DFT results

r²SCAN+rVV10 run on Ag3TcCl8 (silver technetium chloride) (C222) finished: Bader partial charge averaged over Ag sites = 0.72 e, Bader partial charge averaged over Tc sites = 1.72 e, Bader partial charge averaged over Cl sites = -0.48 e
r2SCAN run on La-Zn-Al compound La3Zn3Al2 (Cmcm) finished: Bader partial charge averaged over La sites = 1.21 e, Bader partial charge averaged over Zn sites = -1.08 e, Bader partial charge averaged over Al sites = -0.19 e
r2SCAN run on As1 Co1 Te1 (P213) finished: Bader partial charge averaged over Co sites = 0.17 e, Bader partial charge averaged over As sites = -0.19 e, Bader partial charge averaged over Te sites = 0.02 e
r2SCAN run on NaLi2MnH6 (sodium lithium manganese hydride) (R3) finished: Bader partial charge averaged over Na sites = 0.85 e, Bader partial charge averaged over Li sites = 0.88 e, Bader partial charge averaged over Mn sites = 0.94 e, Bader partial charge averaged over H sites = -0.59 e
r2SCAN run on Ag1 Cu1 O1 Te1 (P4/nmm) finished: Bader partial charge averaged over Ag sites = 0.18 e, Bader partial charge averaged over Cu sites = 1.13 e, Bader partial charge averaged over O sites = -1.12 e, Bader partial charge averaged over Te sites = -0.20 e
r2SCAN run on Sc-Ga-Sn compound Sc5Ga2Sn (I4/mcm) finished: Bader partial charge averaged over Sc sites = 1.34 e, Bader partial charge averaged over Ga sites = -2.05 e, Bader partial charge averaged over Sn sites = -2.42 e
r2SCAN run on SmMn2Si2 (samarium manganese silicide) (I4/mmm) finished: Bader partial charge averaged over Sm sites = 1.54 e, Bader partial charge averaged over Mn sites = 0.31 e, Bader partial charge averaged over Si sites = -1.09 e
r2SCAN run on Y-Ru compound Y3Ru2 (P63/m) finished: Bader partial charge averaged over Y sites = 1.42 e, Bader partial charge averaged over Ru sites = -2.14 e
r2SCAN run on C15 EuPd2 finished: Bader partial charge averaged over Eu sites = 1.26 e, Bader partial charge averaged over Pd sites = -0.63 e
r2SCAN run on TaNbGaC (tantalum niobium gallium carbide) (P-6m2) finished: Bader partial charge averaged over Ta sites = 1.36 e, Bader partial charge averaged over Nb sites = 1.26 e, Bader partial charge averaged over Ga sites = -0.68 e, Bader partial charge averaged over C sites = -1.94 e
r²SCAN+rVV10 run on Cs2Zn3S4 (cesium zinc sulfide) (Ibam) finished: Bader partial charge averaged over Cs sites = 0.81 e, Bader partial charge averaged over Zn sites = 0.92 e, Bader partial charge averaged over S sites = -1.10 e
r²SCAN+U+rVV10 run on Tl2PbMnBr6 (thallium lead manganese bromide) (R-3) finished: Bader partial charge averaged over Tl sites = 0.72 e, Bader partial charge averaged over Pb sites = 1.21 e, Bader partial charge averaged over Mn sites = 1.36 e, Bader partial charge averaged over Br sites = -0.67 e